K₄H₃F [Pm3̄m] | r²SCAN | average QTAIM atomic volume of K: 22.8 Å³ | average QTAIM atomic volume of H: 19.4 Å³ | average QTAIM atomic volume of F: 20.5 Å³
Sc₄RuZn₃ [P4/mmm] | r²SCAN | average QTAIM atomic volume of Sc: 11.7 Å³ | average QTAIM atomic volume of Ru: 25.2 Å³ | average QTAIM atomic volume of Zn: 24.0 Å³
C₁₈H₁₄N₈ [P1̄] | r2SCAN+rVV10 | average QTAIM atomic volume of C: 10.8 Å³ | average QTAIM atomic volume of H: 6.2 Å³ | average QTAIM atomic volume of N: 12.6 Å³
C₁₁H₁₈N₈O₃ [Pmn2₁] | r2SCAN+rVV10 | average QTAIM atomic volume of C: 6.4 Å³ | average QTAIM atomic volume of H: 5.0 Å³ | average QTAIM atomic volume of O: 18.3 Å³ | average QTAIM atomic volume of N: 15.5 Å³
La₂CdO₂Se₂ [P4₂/nmc] | r²SCAN | average QTAIM atomic volume of La: 19.9 Å³ | average QTAIM atomic volume of Cd: 21.6 Å³ | average QTAIM atomic volume of O: 13.3 Å³ | average QTAIM atomic volume of Se: 34.0 Å³
C₁₁H₁₆ClNO₃ [P1̄] | r2SCAN+rVV10 | average QTAIM atomic volume of C: 9.5 Å³ | average QTAIM atomic volume of H: 4.7 Å³ | average QTAIM atomic volume of O: 18.5 Å³ | average QTAIM atomic volume of N: 13.0 Å³ | average QTAIM atomic volume of Cl: 33.5 Å³
Ta₄RuC₂ [Cmcm] | r²SCAN | average QTAIM atomic volume of Ta: 13.2 Å³ | average QTAIM atomic volume of Ru: 20.4 Å³ | average QTAIM atomic volume of C: 11.7 Å³
Zr₃MnRu₄ [P4/mmm] | r²SCAN | average QTAIM atomic volume of Zr: 12.8 Å³ | average QTAIM atomic volume of Mn: 11.6 Å³ | average QTAIM atomic volume of Ru: 20.5 Å³
Pr₃MoO₇ [P2₁2₁2₁] | r2SCAN+U | average QTAIM atomic volume of Pr: 17.2 Å³ | average QTAIM atomic volume of Mo: 9.5 Å³ | average QTAIM atomic volume of O: 14.3 Å³
La6Cu2Sn7 [C2/m] | r²SCAN | average QTAIM atomic volume of La: 25.8 Å³ | average QTAIM atomic volume of Cu: 17.1 Å³ | average QTAIM atomic volume of Sn: 33.9 Å³
ScFeBC [P4/nmm] | r²SCAN | average QTAIM atomic volume of Sc: 9.4 Å³ | average QTAIM atomic volume of Fe: 11.6 Å³ | average QTAIM atomic volume of B: 7.5 Å³ | average QTAIM atomic volume of C: 15.2 Å³
RhAg₇ [Fm3̄m] | r²SCAN | average QTAIM atomic volume of Rh: 17.9 Å³ | average QTAIM atomic volume of Ag: 16.6 Å³
Zn₃In₂Te₆ [R3] | r2SCAN+rVV10 | average QTAIM atomic volume of Zn: 17.3 Å³ | average QTAIM atomic volume of In: 23.9 Å³ | average QTAIM atomic volume of Te: 41.2 Å³
Pd3Au2Ga [Cmmm] | r²SCAN | average QTAIM atomic volume of Pd: 15.6 Å³ | average QTAIM atomic volume of Au: 17.8 Å³ | average QTAIM atomic volume of Ga: 11.4 Å³
Y₃AlTe₆ [Cmc2₁] | r2SCAN+rVV10 | average QTAIM atomic volume of Y: 16.9 Å³ | average QTAIM atomic volume of Al: 8.6 Å³ | average QTAIM atomic volume of Te: 43.8 Å³
Ba₄Au₃Ge₅ [P6̄m2] | r²SCAN | average QTAIM atomic volume of Ba: 28.1 Å³ | average QTAIM atomic volume of Au: 30.1 Å³ | average QTAIM atomic volume of Ge: 27.4 Å³